DFT results

With r2SCAN meta-GGA, we obtain for Sr substituting for La (3-fold site) in La5Pt2Sn (Fmmm) (1 in 20) an electronic DOS in a window of about ±0.4 eV centered on the Fermi energy of 0.926 states/eV per atom.
With r2SCAN meta-GGA, we obtain for TiMo3Ga2C2 (P3m1, No. 156) a volume of 13 Å³ per atom.